DFT results

crystal	system	functional	remark	height of the middle anion above the metals' mean at s = 0.32 Å [Å]	height of the middle anion above the metals' mean at s = 0.63 Å [Å]	height of the middle anion above the metals' mean at s = 0.95 Å [Å]	height of the middle anion above the metals' mean at s = 1.23 Å [Å]	height of the middle anion above the metals' mean at s = 1.51 Å [Å]	height of the middle anion above the metals' mean at s = 1.9 Å [Å]
α-In<sub>2</sub>Se<sub>3</sub>-structured Ga<sub>2</sub>Se<sub>3</sub> single layer	at -2% biaxial strain, uniform polarization reversal at fixed lattice, starting with the fourfold metal below and sixfold above, s is the path length over all atoms	r2SCAN+rVV10	not checked against measurements	0.34	0.31	0.27	0.21	0.15	0.06